monoclinic calcium dialuminate(110) surface (space group C2/c, no. 15), O-terminated, with Al beneath / r²SCAN / theoretical surface band gap 3.51 eV
monoclinic CrNbS5(100) surface (space group P21/m, no. 11), S-terminated, with S and S beneath / r2SCAN+rVV10 / E_vac − EF 5.21 eV
rhombohedral ordered CdTe0.5Se0.5(01-18) surface (space group R3m, no. 160), Cd2TeSe-terminated, with Cd2TeSe beneath / r2SCAN+rVV10 / γ_avg 0.39 J m-2 / mean surface stress (fxx + fyy)/2 (tension positive) 0.3 N/m
zircon-type ZrSiO4, F(O)-V(Si) / PBE0 (remark: F_O–v_Si can rearrange into a lower defect; the host may rearrange around v_Si(-1); v_Si can rearrange into a lower defect) / association energy (positive = bound) for (F(O)-V(Si))^0 formed from F(O)^+ + V(Si)^- 2.45 eV
monoclinic CoV2Se4(40-1) surface (space group C2/m, no. 12), terminated by Co0.5Se0.5 (out of CoSe2), with a half layer of V, a half layer of Se, a half layer of Se, a half layer of V, Co0.5Se1.5 (out of CoSe2) and V beneath, from the bulk band edges / r²SCAN / ionization energy 4.65 eV
LuZrSb (space group I4/mmm), (001) surface, ending in Lu over Sb / r²SCAN / E_vac − EF 2.64 eV
ScSnO2 (space group R-3m), (0001) surface, ending in half a plane of Sn over O / r²SCAN / E_vac − EF 2.98 eV
tetragonal LaNiPdSi2(001) surface (space group I-4m2, no. 119), terminated by a half layer of La, with Si beneath / r²SCAN / E_vac − EF 2.26 eV
tetragonal SrNb4O6 (space group P4/mmm, no. 123), neutral V(Nb) center, 1d position, fractional coordinates 0.5, 0.5, 0.5, Nb-rich chemical potential / r²SCAN / unrelaxed formation energy E_f 2.11 eV / change in net magnetic moment 0.0 μ_B
MgZn2S3 (space group Imm2), Zn vacancy / HSE (remark: further charges may be stable) / (2+/0) transition level above the valence band 0.86 eV / (2+/0) transition level below the conduction band 2.83 eV / (0/2−) transition level above the valence band 1.32 eV / (0/2−) transition level below the conduction band 2.37 eV
rhombohedral CdGa4Sb4Se (space group R3m, no. 160), In(Cd) center / r2SCAN+rVV10 with HSE06 band edges / (+/0) donor level above the valence band 0.79 eV / (+/0) donor level below the conduction band 0.01 eV
tetragonal ordered Mg0.5Zn0.5Se (space group P-4m2, no. 115), Zn(Se) center / HSE (remark: further charges may be stable) / (4+/2+) transition level above the valence band 0.33 eV / (4+/2+) transition level below the conduction band 2.61 eV / (2+/+) double donor level above the valence band 1.65 eV / (2+/+) double donor level below the conduction band 1.29 eV / (+/0) donor level above the valence band 1.90 eV / (+/0) donor level below the conduction band 1.04 eV
(MoxNi1−x)2B (x = 0.75) (space group I4/mcm, no. 140), random mixed crystal / r²SCAN / ΔHf -0.23 eV atom⁻¹
rhombohedral magnesium metastannate (space group R3c, no. 161), Li(Mg) center / r2SCAN with HSE06 band edges (remark: further charges may be stable) / 0–0 transition energy for electron capture starting from charge state 0 2.72 eV / structural relaxation energy after a defect of charge 0 captures an electron 1.13 eV / mean energy of the phonons coupled to electron capture by a center of charge 0 54 meV / lower limit of the Huang-Rhys parameter for electron capture at q = 0 20.8 / classical NMP barrier (e⁻ capture, initial charge state 0) 0.56 eV / luminescence peak if a centre of charge 0 captures an electron radiatively 1.59 eV
Cu1.083Ag1.917AsS4 (space group Pmn21, no. 31), random mixed crystal / r²SCAN / volume 20.8 Å³ per atom
wurtzite beryllium oxide (space group P63mc, no. 186), B(Be)-H(i) / r²SCAN (remark: B_Be–H_i(-4) may not be converged) / association energy (positive = bound) for (B(Be)-H(i))^4- formed from B(Be)^3- + H(i)^- 0.60 eV
Al1.875As0.125O3 (space group R-3c), random alloy / r²SCAN (remark: The semilocal gap was 0.10 eV narrower at other k-points than at the end members' valleys, so the gap is too wide by about that) / ⟨dNN(Al–O)⟩ 1.92 angstrom / ⟨dNN(As–O)⟩ 2.09 angstrom
orthorhombic scandium monogermanide (space group Cmcm, no. 63), dilute P impurity / r²SCAN (remark: it replaces Ge; with a chemical potential of -0.61 eV for the replaced atom) / solution energy referenced to the solute's elemental chemical potential -1.33 eV
brannerite-type ZnV2O6 (space group C2/m), O vacancy, site 4i at 0.31 0 0.43, in the growth that favours it most / r2SCAN with HSE06 band edges (remark: further charges may be stable) / formation energy ΔEf with the Fermi level at the center of the bandgap 0.21 eV
Na2PdP2O7 (space group C2/c), Cl on O's site, site 8f at 0.19 0.48 0.39, in the growth that favours it most / r2SCAN with HSE06 band edges (remark: further charges may be stable) / formation energy at the VBM for charge state +1 1.07 eV / formation energy at the VBM for charge state 0 3.23 eV
BaRe2O8·H2O (space group P-1), (001) surface, ending in half a plane of H over half a plane of O, half a plane of H and 2 O, from the bulk band edges / r²SCAN / conduction band minimum below the vacuum level 3.31 eV
rhombohedral Ca2MnIr3(01-12) surface (space group R-3m, no. 166), terminated by a half layer of MnIr, with Ca beneath / r²SCAN / E_vac − EF 3.34 eV
wolframite-type magnesium molybdate (space group P2/c, no. 13), N(O) center, on the 4g position, fractional coordinates 0.24, 0.12, 0.6 / r2SCAN with HSE06 band edges (remark: further charges may be stable) / (3+/2+) triple donor level above the valence band 1.32 eV / (3+/2+) triple donor level below the conduction band 2.63 eV / (2+/−) transition level above the valence band 1.80 eV / (2+/−) transition level below the conduction band 2.15 eV
cubic Ba2CaSeO6(110) surface (space group Fm-3m, no. 225), terminated by 2 O, with Ba2CaSeO2 beneath / r²SCAN / surface energy σ 1.20 J m-2
orthorhombic tetraindium triselenide (space group Pnnm, no. 58), I(Se) center, 4g site at (0.36, 0.77, 0), under growth conditions most favorable to the defect / r2SCAN+rVV10 with HSE06 band edges / formation energy at the VBM for charge state +1 -0.07 eV / formation energy at the VBM for charge state 0 0.52 eV
cubic silver hexafluoroantimonate (space group Ia-3, no. 206), F(i) center / r2SCAN with HSE06 band edges (remark: further charges may be stable; From another starting structure this defect rearranged the whole cell, so a lower form exists, its energies are upper limits, and its levels may be wrong) / number of unpaired electrons (q = 0) 1 / number of unpaired electrons (q = -1) 0.00
triclinic AgB2S4O16(110) surface (space group P-1, no. 2), O-terminated, with a half layer of O, S (out of SO), O (out of SO), a half layer of O, O, B, S, O and O beneath / r²SCAN / surface energy σ 0.29 J m-2
tetragonal Fe7Zn(101) surface (space group I4/mmm, no. 139), Zn-terminated, with Fe beneath / r²SCAN / E_vac − EF 4.52 eV
B4 ZnO, boron on the zinc site / r2SCAN with HSE06 band edges (remark: further charges may be stable) / (+/0) donor level below the conduction band 0.03 eV
Sm(SeO3)Cl (space group Pnma), N on O's site, site 8d at 0.14 0.58 0.07 / r2SCAN with HSE06 band edges (remark: 4f levels left out) / (0/−) acceptor level above the valence band 2.30 eV / (0/−) acceptor level below the conduction band 3.74 eV
rhombohedral Ca4MgSe5(10-17) surface (space group R-3m, no. 166), terminated by a half layer of Mg, with Se beneath, from the bulk band edges / r2SCAN+rVV10 / ionization energy 4.97 eV
monoclinic MgZn2(AsO4)2 (space group P21/c, no. 14), Mo(As) center / r2SCAN with HSE06 band edges / number of unpaired electrons (q = +1) 0.00 / number of unpaired electrons (q = 0) 1 / number of unpaired electrons (q = -1) 0.00